rhombohedral SrAlGeO<sub>3</sub>(BO<sub>3</sub>) in R-3 / DFT (r2SCAN) / Raman scattering efficiency of the strongest peak above 50 cm⁻¹: 36.9 10⁻⁹ per cm and steradian / total Raman scattering efficiency above 50 cm⁻¹ (excluding LO modes): 99.7 10⁻⁹ per cm and steradian / area fraction of the strongest peak in the Raman spectrum: 37 % / maximum zone-center phonon frequency without the nonanalytic correction: 1235 1/cm
rhombohedral ScSiTe<sub>3</sub> in R-3 / r²SCAN+rVV10 / Raman scattering efficiency of the strongest peak above 50 cm⁻¹: 6323.0 10⁻⁹ per cm and steradian / total Raman scattering efficiency above 50 cm⁻¹ (excluding LO modes): 17226.5 10⁻⁹ per cm and steradian / area fraction of the strongest peak in the Raman spectrum: 37 % / maximum zone-center phonon frequency without the nonanalytic correction: 514 1/cm